BaAg4In6 (P-6m2), Ba migration by the vacancy mechanism, path: the easiest that leads in all three directions by r2SCAN on a learned potential's paths → 3D migration barrier 3.54 eV
Cs2UO4 (cesium monouranate) (I4/mmm, tetragonal), interstitial Cs diffusion, ion charge: 1, path: the easiest that leads in all three directions by r2SCAN on a learned potential's paths → 3D migration barrier 2.67 eV
Ti2Ta2C3 (C2/m), C migration by the vacancy mechanism, path: the easiest that leads in all three directions by r2SCAN on a learned potential's paths → 3D migration barrier 4.53 eV
Rb2NiF6 (Fm-3m), F migration by the vacancy mechanism, charge: -1, path: the easiest that leads in all three directions by r2SCAN+U on a learned potential's paths → 3D migration barrier 1.60 eV
Ba2Zn3 (Immm, orthorhombic), migration of the Zn vacancy, path: the easiest that leads in all three directions by r2SCAN on a learned potential's paths → 3D migration barrier 1.58 eV
Ni8RhSc3 (R3m, rhombohedral), migration of the Ni vacancy, path: the easiest that leads in all three directions by r2SCAN on a learned potential's paths → 3D migration barrier 1.43 eV
Pb4ZrTi3O12 (I4mm), O migration by the vacancy mechanism, charge: -2, path: the easiest that leads in all three directions by r2SCAN on a learned potential's paths → 3D migration barrier 1.22 eV
AlGa3Ti5 (P6_3/mcm, hexagonal), interstitial Ti diffusion, path: the easiest that leads in all three directions by r2SCAN on a learned potential's paths → 3D migration barrier 0.47 eV
ordered ZnTe0.25Se0.75 (R3m, rhombohedral), interstitial Zn diffusion, ion charge: 2, path: the easiest that leads in all three directions by r2SCAN+rVV10 on a learned potential's paths → 3D migration barrier 0.92 eV
ordered Cu2Cd0.5Zn0.5SnS4 (P-42m, tetragonal), migration of the Cu vacancy, ion charge: 1, path: the easiest that leads in all three directions by r2SCAN on a learned potential's paths → 3D migration barrier 1.36 eV
LiBr·H2O (Cmcm, orthorhombic), interstitial Li diffusion, ion charge: 1, path: the easiest that leads in all three directions by r2SCAN on a learned potential's paths → 3D migration barrier 0.28 eV
orthorhombic dysprosium barium copper oxide, migration of the O vacancy, path: the easiest that leads in all three directions by r2SCAN on a learned potential's paths → 3D migration barrier 2.07 eV
Ba4Nb14O23 (Cmmm), O migration by the vacancy mechanism, path: the easiest that leads in all three directions by r2SCAN on a learned potential's paths → 3D migration barrier 2.70 eV
BaAgScTe2Se (Cmcm), Ag migration by the vacancy mechanism, charge: 1, path: the easiest that leads in all three directions by r2SCAN+rVV10 on a learned potential's paths → 3D migration barrier 1.91 eV
YbB4 (ytterbium tetraboride) (P4/mbm, tetragonal), migration of the B vacancy, path: the easiest that leads in all three directions by r2SCAN on a learned potential's paths → 3D migration barrier 1.64 eV
Ga3Ge2O14Pb3Sb (P321, trigonal), interstitial Pb diffusion, ion charge: 2, path: the easiest that leads in all three directions by r2SCAN on a learned potential's paths → 3D migration barrier 1.03 eV
Al2Tm3 (P4_2/mnm, tetragonal), interstitial Tm diffusion, path: the easiest that leads in all three directions by r2SCAN on a learned potential's paths → 3D migration barrier 0.27 eV
HfO2 (hafnium dioxide) (Pbca, orthorhombic), migration of the O vacancy, ion charge: -2, path: the easiest that leads in all three directions by r2SCAN on a learned potential's paths → 3D migration barrier 1.19 eV
AuCaMg (Pnma, orthorhombic), migration of the Au vacancy, path: the easiest that leads in all three directions by r2SCAN on a learned potential's paths → 3D migration barrier 2.53 eV
cotunnite (PbCl2) (Pnma), Cl migration by the vacancy mechanism, charge: -1, path: the easiest that leads in all three directions by r2SCAN+rVV10 on a learned potential's paths → 3D migration barrier 0.31 eV
Al3Pd2Yb (P6/mmm, hexagonal), migration of the Al vacancy, path: the easiest that leads in all three directions by r2SCAN on a learned potential's paths → 3D migration barrier 0.91 eV
P3Sr (C2/m, monoclinic), migration of the Sr vacancy, path: the easiest that leads in all three directions by r2SCAN on a learned potential's paths → 3D migration barrier 1.38 eV
α-SnSe (Pnma), Se migration by the vacancy mechanism, charge: -2, path: the easiest that leads in all three directions by r2SCAN+rVV10 on a learned potential's paths → 3D migration barrier 1.17 eV
TaAs (tantalum arsenide) (I4_1md, tetragonal), interstitial As diffusion, path: the easiest that leads in all three directions by r2SCAN on a learned potential's paths → 3D migration barrier 1.59 eV